We ran r²SCAN+rVV10 on the ligand transfer F* + HCl → Cl* + HF, which hands Cl to a top Al atom (originally bonded to 3 O and 3 F) on α-Al₂O₃(0001) slab with a fluorinated surface holding 15.3 F per nm² (lateral cell area of 1.37 nm²) and found that its length of the new Cl-Al bond in the product is 2.19 Å.
We ran r²SCAN+rVV10 on the ligand transfer F* + HCl → Cl* + HF, which hands Cl to a top Al atom (originally bonded to 5 F) on glassy AlF₃ (lateral cell area of 1.39 nm²) (remark: one site of one small amorphous model) and found that its length of the new Cl-Al bond in the product is 2.08 Å.